Relaxed structures from a DFT study of these cases:
- an O vacancy with added F near the interface of monoclinic HfO2(001) on amorphous SiO2
- an O vacancy near the interface of monoclinic HfO2(001) on amorphous SiO2

They can include metastable forms and reference structures, such as a clean host or a free molecule. Learned potentials proposed many of the starting structures, and made any amorphous part.

A periodic cell (FHf50O177Si39, charge -1), relaxed in r2SCAN:
267
Lattice="11.4649 0 0 0.1224 11.5557 0 0 0 26.6217" pbc="T T T"
O 2.799 8.632 0.027
O 10.46 1.84 0.139
O 7.938 8.767 0.098
O 3.499 11.267 0.074
O 1.107 6.777 0.162
O 6.082 4.281 0.343
O 9.783 5.475 0.483
O 5.353 7.128 0.605
O 0.555 9.383 0.57
O 7.419 0.273 0.682
F 2.788 2.532 0.753
Hf 7.928 4.341 0.818
Hf 5.647 11.388 0.761
Hf 3.479 6.771 0.875
Hf 9.955 9.058 0.986
Hf 0.761 2.205 1.137
Hf 9.099 0.781 1.453
Hf 4.793 3.246 1.458
Hf 0.149 5.583 1.549
Hf 2.414 10.086 1.531
Hf 6.811 7.856 1.615
O 1.224 0.33 1.749
O 3.641 4.947 1.803
O 8.277 2.697 1.873
O 5.908 9.67 1.895
O 10.646 7.4 1.985
O 7.755 6.068 2.323
O 5.478 1.419 2.412
O 10.132 10.677 2.427
O 0.913 3.754 2.488
O 3.28 8.358 2.526
O 10.838 1.74 2.719
O 8.582 8.655 2.708
O 3.908 10.96 2.727
O 1.678 6.287 2.794
O 6.177 3.949 2.897
O 10.358 5.12 3.2
O 8.148 0.546 3.332
O 3.549 2.854 3.284
O 1.274 9.754 3.28
O 5.874 7.508 3.432
Hf 0.228 0.008 3.644
Hf 9.487 6.954 3.646
Hf 7.152 2.315 3.695
Hf 2.634 4.623 3.676
Hf 4.868 9.318 3.697
Hf 4 1.045 4.022
Hf 10.878 3.357 4.116
Hf 6.34 5.626 4.1
Hf 1.771 7.931 4.101
Hf 8.671 10.274 4.097
O 1.956 0.773 4.4
O 8.887 3.034 4.511
O 4.33 5.375 4.489
O 11.22 7.554 4.543
O 6.662 9.991 4.468
O 10.562 10.542 5.045
O 5.877 1.299 5.062
O 1.315 3.624 5.082
O 8.227 5.911 5.067
O 3.655 8.23 5.128
O 11.161 1.457 5.322
O 4.378 10.703 5.319
O 6.633 3.764 5.405
O 2.066 6.072 5.398
O 8.951 8.373 5.359
O 3.611 2.022 5.925
O 10.519 4.391 5.939
O 1.371 8.954 5.913
O 8.29 11.268 5.945
O 5.974 6.585 6.02
Hf 1.606 1.732 6.264
Hf 8.509 4.05 6.331
Hf 3.953 6.347 6.343
Hf 10.855 8.609 6.317
Hf 6.281 10.955 6.281
Hf 9.917 0.406 6.692
Hf 5.335 2.737 6.713
Hf 7.701 7.333 6.75
Hf 3.119 9.641 6.709
Hf 0.79 5.059 6.761
O 2.143 11.432 7.025
O 8.991 2.232 7.131
O 4.385 4.527 7.138
O 6.724 9.112 7.097
O 11.328 6.849 7.223
O 10.895 10.27 7.635
O 6.231 1.041 7.668
O 1.669 3.353 7.701
O 4.021 7.956 7.748
O 8.591 5.656 7.753
O 0.117 1.29 7.94
O 4.791 10.521 7.917
O 7.04 3.624 8.001
O 2.46 5.918 8.03
O 9.364 8.192 8.022
O 8.851 0.082 8.524
O 2.023 9.295 8.494
O 4.3 2.431 8.55
O 11.161 4.702 8.613
O 6.674 7.025 8.673
Hf 7.932 1.871 8.898
Hf 5.683 8.802 8.921
Hf 1.105 11.107 8.856
Hf 3.336 4.209 8.958
Hf 10.246 6.515 9.047
Hf 4.724 0.592 9.275
Hf 9.395 9.826 9.338
Hf 0.176 2.892 9.356
Hf 7.118 5.202 9.418
Hf 2.511 7.553 9.426
O 2.723 0.248 9.66
O 7.407 9.53 9.724
O 9.655 2.44 9.877
O 5.112 4.895 9.855
O 0.542 7.107 9.903
O 11.273 10.122 10.193
O 6.61 0.834 10.254
O 2.037 3.17 10.296
O 8.977 5.384 10.405
O 4.44 7.73 10.383
O 0.476 0.989 10.534
O 7.349 3.294 10.535
O 5.152 10.229 10.503
O 2.84 5.598 10.625
O 9.7 7.917 10.724
O 4.335 1.609 11.073
O 2.123 8.851 11.091
O 8.982 10.953 11.135
O 11.271 3.878 11.257
Hf 2.329 1.21 11.514
O 6.73 6.124 11.529
Hf 9.234 3.64 11.59
Hf 4.725 5.927 11.612
Hf 7.074 10.458 11.594
Hf 0.129 8.259 11.686
Hf 6.148 2.196 11.784
Hf 10.765 11.538 11.814
Hf 3.859 9.473 11.884
Hf 1.571 4.594 12.019
Hf 8.431 7.032 12.373
O 7.55 8.762 12.381
O 3.039 11.15 12.358
O 5.021 3.854 12.474
O 1.476 6.889 12.554
O 11.029 9.842 12.699
O 9.655 1.658 12.793
O 2.551 2.894 12.841
O 7.223 0.671 12.877
O 7.621 3.08 13.045
O 4.013 7.741 13.01
O 0.711 0.672 13.133
O 9.391 4.927 13.123
O 5.472 10.51 13.085
O 10.502 7.08 13.168
O 3.307 5.412 13.258
Si 4.011 3.106 13.53
O 4.78 1.598 13.613
Si 8.264 1.711 13.637
Si 2.724 6.899 13.579
O 0.513 4.793 13.663
Si 10.628 5.602 13.949
Si 5.033 0.047 14.237
O 1.607 9.832 14.261
O 8.089 6.926 14.365
Si 0.841 11.301 14.446
O 3.915 3.558 15.034
O 10.787 11.049 15.017
O 2.285 7.407 15.062
O 3.936 11.024 15.091
O 8.212 1.69 15.264
O 6.137 0.263 15.389
Si 1.593 8.802 15.526
O 8.932 9.145 15.526
O 10.498 5.465 15.568
O 1.526 0.418 15.708
Si 8.23 7.679 15.765
O 11.499 8.659 15.922
Si 10.331 9.804 15.963
Si 6.895 1.409 16.219
Si 2.9 11.121 16.31
O 6.01 2.771 16.423
O 6.775 7.823 16.44
Si 4.612 3.615 16.474
O 2.421 9.6 16.688
O 4.748 5.19 16.799
O 9.062 6.954 16.986
Si 10.3 5.929 17.105
O 10.211 10.388 17.449
O 3.531 2.978 17.478
O 3.416 0.32 17.578
O 7.219 0.802 17.681
O 0.157 6.679 17.676
O 4.587 7.734 17.693
Si 6.112 8.305 17.817
O 6.382 9.889 17.867
Si 4.195 6.178 17.966
O 10.042 4.743 18.229
O 2.615 6.069 18.189
Si 3.107 1.711 18.365
O 1.533 1.753 18.693
Si 7.061 11.102 18.695
Si 1.206 6.426 18.877
Si 10.083 10.624 19.026
O 6.654 7.684 19.234
O 4.969 5.666 19.289
O 10.788 0.391 19.421
O 8.497 10.737 19.366
O 4.042 1.785 19.666
Si 10.712 4.409 19.703
Si 0.408 1.506 19.836
O 0.668 5.186 19.762
O 1.327 7.713 19.835
O 10.765 9.394 19.824
O 5.965 11.402 19.833
O 11.007 2.851 19.967
Si 6.139 6.415 20.108
O 7.375 5.42 20.352
O 1.817 10.179 20.47
Si 0.692 9.001 20.555
Si 4.876 0.829 20.664
O 9.793 4.876 20.953
O 1.218 1.063 21.188
O 3.723 0.035 21.507
O 5.914 1.704 21.517
Si 8.326 5.004 21.596
O 5.471 6.773 21.552
Si 2.246 11.308 21.57
O 5.253 4.141 22.025
O 0.359 8.769 22.127
O 7.783 3.582 22.212
Si 6.287 2.962 22.447
Si 5.042 5.631 22.631
O 8.271 6.197 22.716
O 1.847 10.712 23.038
O 3.533 5.733 23.13
Si 0.677 9.63 23.467
O 6.016 5.737 23.922
O 6.077 2.409 23.955
Si 7.368 6.595 24.029
O 10.877 10.472 23.985
O 1.633 4.454 24.209
O 6.965 8.132 24.267
O 3.69 1.143 24.499
O 10.911 3.041 24.454
Si 3.125 4.981 24.521
O 8.317 10.233 24.475
O 9.284 1.035 24.553
O 1.167 8.606 24.608
O 10.809 5.63 24.703
Si 4.798 2.278 24.936
O 4.027 3.685 24.865
Si 9.647 11.026 24.879
Si 0.261 4.327 24.999
Si 9.741 2.361 25.34
O 8.219 6.143 25.338
Si 7.242 9.364 25.309
Si 2.562 0.578 25.555
O 3.301 5.986 25.721
Si 9.795 6.356 25.724
O 8.577 3.34 25.797
O 5.963 10.216 25.752
O 10.234 7.882 25.915
Si 1.25 8.282 26.188
O 5.173 1.839 26.456
O 9.889 10.847 26.478
O 0.55 4.075 26.604

A periodic cell (FHf50O177Si39, charge -3), relaxed in r2SCAN:
267
Lattice="11.4649 0 0 0.1224 11.5557 0 0 0 26.6217" pbc="T T T"
O 10.46 1.86 0.107
O 1.114 6.784 0.143
O 7.94 8.797 0.101
O 6.092 4.327 0.347
O 3.598 11.457 0.316
O 9.788 5.472 0.474
O 5.39 7.18 0.548
O 7.456 0.336 0.648
O 0.557 9.336 0.595
F 2.863 2.818 0.818
Hf 7.937 4.349 0.813
Hf 5.652 11.431 0.751
Hf 3.529 6.803 0.87
Hf 0.857 2.187 0.98
Hf 9.977 9.063 0.983
Hf 9.133 0.799 1.44
Hf 4.812 3.267 1.451
Hf 0.172 5.572 1.526
Hf 2.431 10.142 1.464
Hf 6.819 7.889 1.615
O 1.232 0.34 1.776
O 8.294 2.713 1.874
O 3.746 5.041 1.882
O 5.923 9.7 1.909
O 10.639 7.386 1.972
O 7.77 6.09 2.318
O 5.503 1.436 2.417
O 10.14 10.674 2.423
O 0.959 3.776 2.464
O 3.303 8.36 2.505
O 10.834 1.73 2.716
O 8.593 8.66 2.711
O 1.671 6.306 2.788
O 3.893 10.945 2.826
O 6.218 3.964 2.9
O 10.364 5.11 3.182
O 8.15 0.543 3.323
O 3.588 2.874 3.312
O 1.293 9.766 3.276
O 5.866 7.503 3.414
Hf 0.246 0.022 3.619
Hf 9.496 6.943 3.623
Hf 7.166 2.316 3.682
Hf 2.642 4.636 3.652
Hf 4.864 9.329 3.695
Hf 4.01 1.052 4.023
Hf 10.911 3.338 4.057
Hf 6.342 5.635 4.088
Hf 1.78 7.958 4.062
Hf 8.681 10.281 4.083
O 1.967 0.793 4.416
O 8.905 3.032 4.504
O 4.347 5.366 4.521
O 11.226 7.565 4.528
O 6.673 9.983 4.481
O 10.566 10.54 5.043
O 5.891 1.298 5.07
O 1.325 3.615 5.078
O 8.23 5.908 5.064
O 3.655 8.231 5.125
O 11.169 1.458 5.327
O 6.645 3.76 5.408
O 2.071 6.066 5.39
O 8.955 8.37 5.36
O 4.397 10.699 5.359
O 3.623 2.018 5.948
O 10.532 4.393 5.921
O 1.38 8.955 5.911
O 8.301 11.277 5.944
O 5.981 6.604 6.019
Hf 1.614 1.738 6.253
Hf 8.533 4.046 6.304
Hf 3.956 6.346 6.327
Hf 10.864 8.613 6.294
Hf 6.294 10.955 6.278
Hf 9.931 0.406 6.675
Hf 5.351 2.739 6.707
Hf 0.794 5.056 6.733
Hf 7.711 7.332 6.737
Hf 3.125 9.64 6.7
O 2.148 11.432 7.032
O 9.003 2.231 7.131
O 4.397 4.53 7.147
O 6.742 9.116 7.11
O 11.327 6.846 7.209
O 10.904 10.273 7.634
O 6.241 1.045 7.675
O 1.678 3.363 7.703
O 8.6 5.658 7.749
O 4.029 7.962 7.75
O 0.125 1.295 7.945
O 4.803 10.521 7.934
O 7.048 3.624 7.996
O 2.464 5.927 8.021
O 9.37 8.195 8.024
O 8.86 0.082 8.526
O 2.029 9.296 8.496
O 4.313 2.433 8.563
O 11.165 4.702 8.611
O 6.68 7.023 8.673
Hf 1.111 11.108 8.845
Hf 7.939 1.873 8.887
Hf 3.34 4.211 8.944
Hf 5.693 8.799 8.914
Hf 10.253 6.514 9.029
Hf 4.737 0.591 9.27
Hf 0.186 2.896 9.349
Hf 9.402 9.829 9.324
Hf 7.138 5.197 9.404
Hf 2.517 7.551 9.408
O 2.733 0.24 9.668
O 7.419 9.52 9.732
O 5.12 4.904 9.846
O 9.663 2.446 9.875
O 0.545 7.123 9.889
O 11.275 10.118 10.192
O 6.62 0.821 10.253
O 2.05 3.159 10.3
O 8.993 5.388 10.414
O 4.436 7.728 10.386
O 0.483 0.985 10.536
O 7.343 3.298 10.527
O 5.164 10.222 10.509
O 2.835 5.597 10.61
O 9.708 7.912 10.734
O 4.347 1.593 11.084
O 2.122 8.858 11.089
O 8.987 10.949 11.136
O 11.279 3.871 11.262
Hf 2.339 1.206 11.507
O 6.739 6.123 11.532
Hf 9.239 3.634 11.579
Hf 4.735 5.922 11.585
Hf 7.082 10.443 11.591
Hf 0.134 8.261 11.673
Hf 6.166 2.184 11.773
Hf 10.768 11.537 11.802
Hf 3.856 9.473 11.875
Hf 1.582 4.586 12.003
Hf 8.446 7.016 12.354
O 7.567 8.751 12.389
O 3.044 11.15 12.377
O 5.036 3.843 12.459
O 1.476 6.89 12.539
O 11.039 9.846 12.7
O 9.662 1.646 12.804
O 2.562 2.883 12.848
O 7.229 0.657 12.886
O 4.003 7.767 13.03
O 0.704 0.661 13.141
O 7.621 3.074 13.058
O 9.409 4.914 13.128
O 5.478 10.494 13.088
O 3.319 5.419 13.236
O 10.511 7.078 13.183
Si 4.03 3.098 13.511
O 4.784 1.587 13.629
Si 8.267 1.702 13.634
Si 2.723 6.897 13.562
O 0.538 4.796 13.67
Si 10.644 5.593 13.945
Si 5.029 0.032 14.23
O 1.595 9.802 14.259
O 8.083 6.903 14.362
Si 0.824 11.269 14.433
O 3.964 3.596 15.005
O 10.774 11.024 15.024
O 2.264 7.372 15.056
O 3.933 11.003 15.089
O 8.207 1.675 15.266
O 6.128 0.238 15.393
Si 1.577 8.767 15.518
O 8.912 9.127 15.534
O 10.503 5.447 15.572
O 1.51 0.378 15.704
Si 8.218 7.653 15.756
O 11.484 8.635 15.925
Si 10.316 9.78 15.965
Si 6.893 1.383 16.215
Si 2.886 11.082 16.296
O 6.003 2.74 16.445
O 6.764 7.783 16.446
Si 4.608 3.59 16.465
O 2.415 9.559 16.678
O 4.745 5.151 16.849
O 9.057 6.939 16.982
Si 10.294 5.913 17.103
O 3.482 2.928 17.402
O 10.195 10.36 17.453
O 3.39 0.274 17.575
O 7.23 0.765 17.67
O 0.151 6.659 17.682
O 4.577 7.697 17.712
Si 6.107 8.264 17.826
O 6.381 9.848 17.875
Si 4.179 6.145 18.002
O 10.019 4.74 18.239
O 2.596 6.031 18.217
Si 3.074 1.682 18.325
O 1.5 1.734 18.652
Si 7.054 11.074 18.688
Si 1.186 6.414 18.896
Si 10.071 10.6 19.03
O 6.649 7.64 19.241
O 4.941 5.647 19.332
O 10.761 0.381 19.41
O 8.483 10.707 19.372
O 4.022 1.79 19.611
Si 10.675 4.398 19.72
Si 0.39 1.493 19.813
O 0.622 5.193 19.792
O 1.325 7.711 19.832
O 10.758 9.377 19.827
O 5.946 11.399 19.803
O 10.992 2.84 19.942
Si 6.123 6.389 20.141
O 7.349 5.384 20.382
O 1.806 10.187 20.417
Si 4.86 0.844 20.621
Si 0.694 9.002 20.564
O 9.747 4.818 20.976
O 1.215 1.066 21.152
O 5.903 1.748 21.427
O 3.715 0.046 21.457
Si 2.24 11.305 21.538
Si 8.285 4.968 21.644
O 5.465 6.777 21.576
O 5.213 4.156 22.045
O 0.376 8.77 22.127
O 7.721 3.564 22.276
Si 6.209 2.942 22.47
Si 5.018 5.643 22.666
O 8.246 6.182 22.736
O 1.849 10.696 22.976
O 3.513 5.783 23.153
Si 0.7 9.642 23.484
O 5.912 2.291 23.909
O 5.999 5.745 23.947
O 10.87 10.47 23.945
O 1.582 4.523 24.147
Si 7.351 6.601 24.058
O 6.969 8.146 24.269
O 10.873 3.069 24.411
O 9.29 1.036 24.528
Si 3.084 4.976 24.519
O 8.328 10.239 24.47
O 3.506 1.081 24.587
O 1.142 8.563 24.592
O 10.76 5.647 24.671
O 3.96 3.656 24.774
Si 4.63 2.196 24.933
Si 9.663 11.03 24.87
Si 0.228 4.351 24.961
Si 9.73 2.369 25.322
Si 7.244 9.387 25.315
O 8.195 6.147 25.363
Si 2.351 0.469 25.718
Si 9.78 6.366 25.728
O 5.965 10.239 25.741
O 8.558 3.343 25.775
O 3.304 5.924 25.756
O 10.2 7.891 25.906
Si 1.281 8.293 26.18
O 5.167 1.888 26.438
O 9.921 10.848 26.463
O 0.541 4.107 26.554
O 2.831 8.635 26.613

A periodic cell (FHf50O177Si39, charge +1), relaxed in r2SCAN:
267
Lattice="11.4649 0 0 0.1224 11.5557 0 0 0 26.6217" pbc="T T T"
O 10.538 1.761 0.058
F 2.476 2.18 0.104
O 0.511 4.063 0.061
O 2.844 8.642 0.085
O 7.912 8.818 0.098
O 1.141 6.74 0.173
O 6.304 4.189 0.27
O 9.681 5.331 0.514
O 0.563 9.335 0.493
O 7.371 0.291 0.61
Hf 5.606 11.402 0.737
O 5.417 7.018 0.781
Hf 3.506 6.782 0.951
Hf 9.975 9.022 0.953
Hf 0.651 2.246 1.286
Hf 7.887 4.51 1.257
Hf 9.072 0.757 1.362
Hf 4.941 3.297 1.44
Hf 2.38 10.095 1.535
Hf 0.138 5.611 1.577
O 1.218 0.377 1.745
O 3.643 4.858 1.685
Hf 6.821 7.968 1.669
O 8.365 2.682 1.796
O 5.894 9.726 1.895
O 10.643 7.373 1.992
O 5.539 1.488 2.394
O 10.138 10.697 2.362
O 0.89 3.792 2.549
O 7.765 6.176 2.466
O 3.291 8.394 2.554
O 10.776 1.757 2.736
O 8.619 8.674 2.711
O 3.916 11.017 2.652
O 6.358 4.023 2.822
O 1.748 6.271 2.769
O 3.479 2.806 3.085
O 10.311 5.125 3.208
O 8.147 0.546 3.26
O 1.252 9.758 3.251
O 5.895 7.587 3.501
Hf 0.213 0.01 3.656
Hf 7.177 2.273 3.713
Hf 2.638 4.597 3.672
Hf 9.506 6.992 3.713
Hf 4.853 9.364 3.728
Hf 3.985 1.071 3.999
Hf 1.795 7.937 4.128
Hf 8.676 10.296 4.096
Hf 10.861 3.384 4.183
Hf 6.339 5.708 4.194
O 1.951 0.773 4.383
O 4.34 5.351 4.448
O 8.875 3.039 4.516
O 11.252 7.555 4.548
O 6.666 10.033 4.45
O 5.876 1.32 5.032
O 10.561 10.567 5.025
O 1.329 3.652 5.083
O 8.24 5.944 5.118
O 3.668 8.254 5.141
O 11.172 1.482 5.322
O 4.373 10.742 5.299
O 6.621 3.788 5.384
O 2.081 6.092 5.389
O 8.972 8.4 5.364
O 3.605 2.097 5.836
O 1.378 8.989 5.893
O 8.289 11.314 5.91
O 10.511 4.405 5.956
O 5.965 6.594 6.046
Hf 1.61 1.742 6.277
Hf 10.871 8.621 6.343
Hf 6.288 10.966 6.29
Hf 8.485 4.064 6.367
Hf 3.935 6.359 6.375
Hf 9.916 0.425 6.711
Hf 5.328 2.757 6.715
Hf 3.123 9.66 6.736
Hf 0.797 5.075 6.792
Hf 7.717 7.355 6.799
O 2.168 11.46 7.026
O 8.988 2.246 7.129
O 4.384 4.542 7.133
O 6.729 9.129 7.087
O 11.34 6.867 7.229
O 6.22 1.051 7.646
O 10.895 10.279 7.624
O 1.665 3.353 7.693
O 8.589 5.655 7.77
O 4.016 7.955 7.75
O 0.114 1.29 7.935
O 4.79 10.521 7.908
O 7.026 3.627 7.994
O 2.458 5.917 8.028
O 9.364 8.194 8.023
O 8.838 0.083 8.507
O 4.27 2.424 8.512
O 2.016 9.3 8.486
O 11.171 4.712 8.613
O 6.678 7.037 8.675
Hf 7.923 1.875 8.91
Hf 5.676 8.81 8.94
Hf 1.101 11.118 8.873
Hf 3.334 4.211 8.978
Hf 10.242 6.517 9.077
Hf 4.712 0.599 9.282
Hf 0.171 2.896 9.371
Hf 9.391 9.832 9.357
Hf 7.11 5.21 9.45
Hf 2.504 7.561 9.457
O 2.717 0.248 9.659
O 7.401 9.537 9.715
O 9.648 2.438 9.862
O 5.104 4.883 9.859
O 0.543 7.098 9.917
O 6.601 0.842 10.244
O 11.273 10.134 10.188
O 2.035 3.178 10.29
O 8.981 5.38 10.399
O 4.443 7.736 10.38
O 0.472 0.995 10.536
O 7.346 3.293 10.536
O 5.144 10.235 10.5
O 2.842 5.606 10.633
O 9.702 7.921 10.718
O 4.326 1.626 11.056
O 2.122 8.841 11.097
O 8.979 10.957 11.126
O 11.265 3.865 11.256
Hf 2.322 1.211 11.528
O 6.724 6.111 11.511
Hf 9.227 3.621 11.6
Hf 4.715 5.914 11.639
Hf 7.069 10.46 11.601
Hf 0.124 8.246 11.713
Hf 6.139 2.194 11.797
Hf 10.764 11.538 11.829
Hf 3.869 9.466 11.898
Hf 1.562 4.594 12.039
O 3.038 11.143 12.341
Hf 8.419 7.026 12.389
O 7.534 8.758 12.362
O 5.016 3.854 12.49
O 1.474 6.876 12.569
O 11.011 9.832 12.696
O 9.649 1.657 12.789
O 2.548 2.889 12.84
O 7.222 0.664 12.871
O 7.617 3.068 13.05
O 4.018 7.706 12.995
O 0.713 0.661 13.135
O 9.362 4.934 13.094
O 5.465 10.503 13.08
O 10.491 7.069 13.172
O 3.294 5.391 13.277
Si 4.003 3.096 13.547
O 4.785 1.589 13.597
Si 8.26 1.7 13.648
Si 2.724 6.886 13.596
O 0.484 4.781 13.661
Si 10.594 5.583 13.949
Si 5.037 0.04 14.242
O 1.607 9.829 14.258
O 8.072 6.929 14.358
Si 0.846 11.3 14.462
O 10.792 11.042 15.027
O 3.882 3.504 15.06
O 2.301 7.41 15.069
O 3.93 11.031 15.083
O 8.215 1.667 15.27
O 6.15 0.238 15.381
O 10.407 5.391 15.547
Si 1.602 8.804 15.533
O 8.946 9.135 15.514
O 1.532 0.422 15.714
Si 8.223 7.683 15.763
O 11.512 8.653 15.929
Si 10.339 9.793 15.974
Si 6.898 1.38 16.231
Si 2.907 11.126 16.317
O 6.008 2.737 16.414
O 6.764 7.862 16.412
Si 4.615 3.582 16.487
O 2.432 9.604 16.689
O 4.787 5.161 16.768
O 9.045 6.937 16.975
Si 10.256 5.875 17.084
O 3.552 2.974 17.528
O 10.215 10.355 17.466
O 3.43 0.324 17.579
O 0.165 6.579 17.572
O 7.205 0.778 17.697
O 4.57 7.704 17.663
Si 6.082 8.31 17.791
Si 4.202 6.14 17.927
O 6.312 9.898 17.883
O 2.623 5.968 18.119
O 9.998 4.72 18.238
Si 3.098 1.697 18.388
O 1.521 1.716 18.704
Si 7.035 11.082 18.716
Si 1.212 6.365 18.776
Si 10.066 10.59 19.043
O 6.658 7.677 19.188
O 4.973 5.648 19.262
O 10.754 0.371 19.436
O 8.474 10.688 19.368
O 1.367 7.715 19.634
O 3.999 1.743 19.715
Si 10.699 4.393 19.699
O 0.644 5.193 19.736
Si 0.386 1.477 19.84
O 10.756 9.368 19.86
O 5.965 11.397 19.882
O 11.011 2.839 19.976
Si 6.142 6.416 20.059
O 7.375 5.428 20.342
O 1.81 10.14 20.432
Si 0.728 8.922 20.466
Si 4.83 0.784 20.706
O 9.786 4.848 20.966
O 1.179 1.014 21.205
O 5.469 6.799 21.5
O 5.833 1.678 21.594
Si 8.315 5.002 21.584
Si 2.194 11.245 21.564
O 3.799 11.536 21.553
O 5.19 4.158 22
O 0.516 8.504 22.027
O 7.729 3.591 22.204
Si 6.231 2.987 22.425
Si 5.017 5.669 22.566
O 8.265 6.187 22.722
O 1.719 10.61 23.008
O 3.523 5.816 23.104
Si 0.713 9.358 23.381
O 5.972 5.763 23.876
O 10.745 9.864 23.924
O 6.023 2.505 23.979
Si 7.341 6.58 24.013
O 9.928 0.729 24.304
O 6.992 8.131 24.287
O 11.285 2.927 24.414
O 1.659 4.725 24.364
O 3.54 1.37 24.473
O 8.193 10.355 24.466
Si 3.177 5.193 24.561
O 1.296 8.429 24.574
O 10.656 5.441 24.735
Si 9.708 10.757 24.759
Si 4.738 2.434 24.93
O 4.025 3.865 24.986
Si 11.043 1.521 25.114
Si 0.304 4.328 25.064
O 1.022 0.737 25.32
O 8.124 6.048 25.339
Si 7.192 9.387 25.304
Si 2.599 0.836 25.654
O 3.435 6.243 25.704
Si 9.681 6.23 25.744
O 5.883 10.197 25.768
O 10.15 7.736 25.967
Si 1.343 8.23 26.167
O 9.89 10.758 26.384
O 5.04 1.886 26.451
O 3.363 11.291 26.61
